Simulation summary

With r2SCAN, we obtain for the (110) surface of Rh4NiIn5 in P4/mmm (6.6 Å film) a mean distance to the nearest neighbour of 2.703 Å, a distance between the film's outermost nuclei of 4.798 Å and a shortest distance between two atoms of 2.572 Å.

With rVV10, we obtain for an isolated sheet of Nb₃VTe₈ in R3̄m, rhombohedral (1 layer) (remark: not the ground state) a mean distance to the nearest neighbour of 2.801 Å, a height between the outermost atoms of 3.726 Å and a lattice constant a of 7.439 Å.

Calculations on the (0001) face of SrAg₂S₂ in P3̄m1, trigonal (6.9 Å film) with HSE06 yield a mean distance to the nearest neighbour of 2.646 Å, a distance between the film's outermost nuclei of 4.667 Å and a shortest distance between two atoms of 2.546 Å.

With HSE06, we obtain for the (110) face of MgCdTe₂ in Pmc2₁, orthorhombic (15.8 Å film) a mean distance to the nearest neighbour of 2.770 Å, a distance between the film's outermost nuclei of 13.79 Å and a shortest distance between two atoms of 2.673 Å.

With PBEsol, we obtain for the (100) face of SrAgIn₂Sn in I4mm, tetragonal (9.2 Å film) a mean distance to the nearest neighbour of 2.907 Å, a distance between the film's outermost nuclei of 7.298 Å and a shortest distance between two atoms of 2.728 Å.

With r2SCAN, we obtain for the (101) face of Sc₃ZrPd₂ in P4/mmm, tetragonal (12.6 Å film) a mean distance to the nearest neighbour of 2.829 Å, a distance between the film's outermost nuclei of 11.23 Å and a shortest distance between two atoms of 2.661 Å.

Calculations on the (001) face of BaMg₂Au in Cmcm, orthorhombic (12.6 Å film) with r2SCAN yield a mean distance to the nearest neighbour of 2.925 Å, a distance between the film's outermost nuclei of 11.26 Å and a shortest distance between two atoms of 2.759 Å.

Calculations on the (112̄0) face of Na₃LaCl₆ in R3̄, rhombohedral (3.5 Å film) with HSE06 yield a mean distance to the nearest neighbour of 2.704 Å, a distance between the film's outermost nuclei of 4.297 Å and a shortest distance between two atoms of 2.685 Å.

With r2SCAN, we obtain for the (001) face of Mg₈PdAu₂ in Immm, orthorhombic (18.7 Å film) a mean distance to the nearest neighbour of 2.782 Å, a distance between the film's outermost nuclei of 16.91 Å and a shortest distance between two atoms of 2.646 Å.

Calculations on the (110) face of Fr₂NaFeCl₆ in Fm3̄m, cubic (11.0 Å film) with HSE06 yield a mean distance to the nearest neighbour of 2.674 Å, a distance between the film's outermost nuclei of 10.74 Å and a shortest distance between two atoms of 2.273 Å.

With PBEsol, we obtain for the (100) face of CaRuCoAs₂ in I4̄m2, tetragonal (4.0 Å film) a mean distance to the nearest neighbour of 2.434 Å, a distance between the film's outermost nuclei of 3.347 Å and a shortest distance between two atoms of 2.283 Å.

Calculations on the (112̄0) face of HfTi₃As₂P₂ in P3m1, trigonal (3.6 Å film) with r2SCAN yield a mean distance to the nearest neighbour of 2.436 Å, a distance between the film's outermost nuclei of 2.658 Å and a shortest distance between two atoms of 2.387 Å.

Calculations on the (101̄0) face of Nb₄V₂C₃ in P31m, trigonal (4.6 Å film) with r2SCAN yield a mean distance to the nearest neighbour of 2.022 Å, a distance between the film's outermost nuclei of 3.041 Å and a shortest distance between two atoms of 1.938 Å.

Calculations on the (112̄0) face of Ru₂CoNi in R3̄m, rhombohedral (7.8 Å film) with PBEsol yield a mean distance to the nearest neighbour of 2.450 Å, a distance between the film's outermost nuclei of 6.219 Å and a shortest distance between two atoms of 2.399 Å.

Calculations on the (110) face of Ba₂SeTe in P4/mmm, tetragonal (6.8 Å film) with HSE06 yield a mean distance to the nearest neighbour of 3.293 Å, a distance between the film's outermost nuclei of 3.663 Å and a shortest distance between two atoms of 3.154 Å.

Calculations on the (0001) surface of Y2Pd6B in R-3m (13.9 Å film) with r2SCAN yield a mean distance to the nearest neighbour of 2.309 Å, a distance between the film's outermost nuclei of 11.91 Å and a shortest distance between two atoms of 2.101 Å.

With PBEsol, we obtain for a film, in (001) orientation, of Fe₅Ni₆Ge (about 10 Å thick (on the ordered crystal's own axes), with Mn for the outermost Fe) a mean distance to the nearest neighbour of 2.444 Å, a height between the outermost atoms of 9.247 Å and a distance from a replaced site to the nearest atom of the rest of the film of 2.497 Å.

With PBEsol, we obtain for the (100) face of CrPd₈ in I4/mmm, tetragonal (16.4 Å film) (remark: not the ground state) a mean distance to the nearest neighbour of 2.677 Å, a distance between the film's outermost nuclei of 14.89 Å and a shortest distance between two atoms of 2.639 Å.

Calculations on the (111) face of Pd₆Ag₂B in Fm3̄m, cubic (4.6 Å film) with r2SCAN yield a mean distance to the nearest neighbour of 2.232 Å, a distance between the film's outermost nuclei of 2.359 Å and a shortest distance between two atoms of 2.052 Å.

With HSE06, we obtain for the (001) face of lithium oxide in Pnma, orthorhombic (8.7 Å film) a mean distance to the nearest neighbour of 1.877 Å, a distance between the film's outermost nuclei of 7.682 Å and a shortest distance between two atoms of 1.813 Å.

Calculations on the (112̄0) face of Nb₄SnC₂S in P6̄m2, hexagonal (4.9 Å film) with r2SCAN yield a mean distance to the nearest neighbour of 2.259 Å, a distance between the film's outermost nuclei of 3.960 Å and a shortest distance between two atoms of 2.078 Å.

With PBEsol, we obtain for a film, in (110) orientation, of Ta₃W (about 9 Å thick, with Mo for the outermost W) a mean distance to the nearest neighbour of 2.712 Å, a height between the outermost atoms of 6.815 Å and a distance from a replaced site to the nearest atom of the rest of the film of 2.678 Å.

Calculations on the (101̄0) face of Pd₆SnSb₂ in P6̄2m, hexagonal (19.3 Å film) with r2SCAN yield a mean distance to the nearest neighbour of 2.681 Å, a distance between the film's outermost nuclei of 17.31 Å and a shortest distance between two atoms of 2.594 Å.

Calculations on an isolated sheet of VTeSe₄ in P1̄, triclinic (1 layer) with r²SCAN+D3(BJ) yield a mean distance to the nearest neighbour of 2.543 Å, a height between the outermost atoms of 3.928 Å, a lattice constant a of 5.963 Å and a lattice constant b of 16.91 Å.

Calculations on the (100) face of La₅CoAu₂ in Pbam, orthorhombic (9.0 Å film) with r2SCAN yield a mean distance to the nearest neighbour of 2.878 Å, a distance between the film's outermost nuclei of 7.194 Å and a shortest distance between two atoms of 2.659 Å.

Calculations on the (100) surface of Cs2SnCl2I2 in I4/mmm (8.3 Å film) with HSE06 yield a mean distance to the nearest neighbour of 3.135 Å, a distance between the film's outermost nuclei of 5.659 Å and a shortest distance between two atoms of 2.707 Å.

Calculations on the (110) surface of VW2GeSi5 in I4mm (6.8 Å film) with r2SCAN yield a mean distance to the nearest neighbour of 2.510 Å, a distance between the film's outermost nuclei of 4.807 Å and a shortest distance between two atoms of 2.458 Å.

With r2SCAN, we obtain for the (100) face of Sr₂NiO₃Cl in P4/nmm, tetragonal (9.5 Å film) a mean distance to the nearest neighbour of 2.230 Å, a distance between the film's outermost nuclei of 8.124 Å and a shortest distance between two atoms of 1.782 Å.

Calculations on the (100) face of IrPtNi₂Al₄ in I4mm, tetragonal (4.1 Å film) with r2SCAN yield a mean distance to the nearest neighbour of 2.490 Å, a distance between the film's outermost nuclei of 2.201 Å and a shortest distance between two atoms of 2.439 Å.

Calculations on an isolated sheet of Mo₂S₃Te in P2/m, monoclinic (3 layers) with HSE06+D3 yield a mean distance to the nearest neighbour of 2.431 Å, a height between the outermost atoms of 16.56 Å and a mean spacing of the layers of 6.549 Å.

Calculations on a (100) film of In8Se (about 11 Å thick, with Fe for the outermost In) with PBEsol yield a mean distance to the nearest neighbour of 2.651 Å, a height between the outermost atoms of 8.621 Å and a distance from a replaced site to the nearest atom of the rest of the film of 2.414 Å.

Calculations on the (101̄1) face of La₄Ga₂Al in R3̄m, rhombohedral (8.8 Å film) with r2SCAN yield a mean distance to the nearest neighbour of 3.071 Å, a distance between the film's outermost nuclei of 7.679 Å and a shortest distance between two atoms of 2.970 Å.